BeAl (R-3m) by revPBE → formation energy 0.24 eV per atom
Ti3Al3C5 (P63/mmc) by DFT (PBEsol) → formation energy -0.49 eV per atom